Calculated properties

When IrMo on amorphous SiO2 is calculated with DFT (r2SCAN) (remark: a learned potential made the glass), the unrelaxed work of separation is 1.339 J/m². When a vacant Sb site (Va_Sb) in Ba3Sb2O (#55) (site 4h at 0.11 0.98 0.5) is calculated with DD-RSH-CAM (remark: further charges may be stable), the transition level above valence band (+1/0) is 0.95 eV and the transition level below conduction band (+1/0) is 0.16 eV.